With r2SCAN-D4//ωB97X-D3(BJ), we obtain for BHI2 → BI2 + H (gas phase) (remark: not checked against measurements) a bond dissociation energy at 0 K of 4.07 eV.
Calculations on an ordered monolayer of the phosphonic acid C11H25O3P (R-PO(OH)2 → RPO3H* + ½ H2, R = undecyl) on clean Mo(110) with r2SCAN+rVV10 on rev-vdW-DF2 geometries (remark: not checked against measurements; a small difference, which magnifies errors) yield a reaction energy per added molecule (on going from 3.58 to 4.09 per nm², negative if favourable) of -4.8 eV and a reaction energy per added molecule (on going from 4.09 to 4.77 per nm², negative if favourable) of -4.7 eV.
Calculations on the transition state of the gas-phase oxygen transfer Ir(MeCp) + N2O → IrO(MeCp) + N2 (triplet path) with ωB97X-D3(BJ) yield a N-O distance (breaking bond) of 1.52 Å, a N-O Mayer bond order (breaking bond) of 0.80, a Ir-O distance (forming bond) of 1.99 Å and a Ir-O Mayer bond order (forming bond) of 0.75.
Calculations on a Na-for-Sn substitution in rutile SnO2 (growth conditions chosen to minimise the dopant's formation energy, chemical potentials of -2.42 eV (Na) and -3.41 eV (Sn) referenced to the elements) with r2SCAN with HSE06 band edges (remark: not checked against measurements) yield a formation energy with Fermi level at valence band top (charge 0) of 7.07 eV, a formation energy with Fermi level at valence band top (charge -1) of 8.08 eV and a formation energy with Fermi level in mid gap of 6.65 eV.
With ωB97M-V//ωB97X-D3(BJ), we obtain for the EI fragmentation pathway MgO + e⁻ → Mg⁺ + O + 2e⁻ (gas phase) (remark: not checked against measurements; spin-contaminated) a thermochemical threshold energy at 0 K of 9.79 eV.
Calculations on an O atom (bonded to 2 Ga and 1 Zn; 2.96 Å from the defect) at an O vacancy holding one H (charge -1; as H on metal; the missing O was bonded to 1 Ga and 3 Zn; nearest metals Ga at 1.5 Å, Zn at 1.7 Å, Zn at 1.8 Å, Zn at 2.0 Å and Ga at 3.3 Å) in amorphous oxide of Ga and Zn in the atomic ratio 1:1 with r²SCAN (remark: not checked against measurements; a learned potential made the glass; metals trap two of the electrons, and in HSE06 such forms are almost never as stable as charge +1; without the cell's charged background, about 0.2 eV higher per unit of positive charge; with the core hole its sign may differ) yield an initial-state O 1s binding-energy shift (relative to its element's mean in the defect-free film) of -0.13 eV and an initial-state O 1s binding-energy shift (relative to the same atom without the defect) of 0.14 eV.
Calculations on a Cl atom (in ClMoO2; bonded to Mo) of reacted MoO2Cl2 (split into ClMoO2 (on Hf and O) and Cl (on Hf)) on F/a-HfO2 at 6.7 F atoms nm⁻² (surface concentration Γ = 0.84 nm⁻²) with HSE06 ΔSCF on r2SCAN+rVV10 geometries (remark: not checked against measurements; one small patch, and a learned potential made the glass; the surface is metastable, as it has a lower form; other products may be lower) yield a core-level Cl 2p3/2 binding-energy shift (relative to Cl bonded to Mo in gaseous MoO2Cl2) of -1.12 eV.
With rev-vdW-DF2, we obtain for H scission step SiH2OC(CH3)(CHC(CH3)(O))* → SiHOC(CH3)(CHC(CH3)(O))* + H* on the (0001) facet of Ru (remark: this method missed its lab check) an activation barrier from the adsorbed reactant of 0.04 eV.